r2SCAN+rVV10 run on pristine ruthenium (0001) substrate, Ru atom (in C8H10ORu; bonded to 7 C, and to 3 Ru of the surface) of reacted RuCpEt(CO)2 (split into C8H10ORu (on Ru) and CO (on Ru)), coverage 0.99 per nm² (remark: other products may be lower) finished: shortest bond length Ru-C = 1.93 Å, longest bond length Ru-C = 2.30 Å, shortest bond length Ru-Ru (to the surface) = 2.58 Å, longest bond length Ru-Ru (to the surface) = 2.85 Å, height above the adsorbate-free surface's top heavy atom = 2.3 Å